DFT results

According to PBEsol on r2SCAN+rVV10 geometries, a free-standing (110) film of 10 cation layers cut from rock salt (Fm-3m) GaN (2×2 cell, with 3 H2O taken up on each face per 50 Å² cell) (remark: not checked against measurements) has an energy of the bulk phase the film was cut from, relative to bulk wurtzite (P63mc) of 873.2 meV per cation.